First-principles data

AM05 run on Nb5S2 [P-1, #2], neutral Vac_{Nb} defect (13-fold site), 28-atom cell, Nb-rich (remark: doubtful: it includes the strain energy of another functional's geometry) finished: formation energy = 2.0 eV
MACE-MPA-0 (machine-learned potential) run on LaYSc6 [P-6m2, #187], neutral Y_{i} defect, 24-atom cell, from the pure elements finished: formation energy = 2.0 eV
SevenNet-l3i5 (machine-learned potential) run on Pb3SnS4 [R-3m, #166], neutral Sn_{Pb} defect (site 1 of 2), 32-atom cell, from the pure elements finished: formation energy = 0.2 eV
SevenNet-l3i5 (machine-learned potential) run on Cr2Ni9Sn [P4/mmm], neutral Sn-on-Ni antisite (site 1 of 4), 48-atom cell, from the pure elements finished: formation energy = 2.1 eV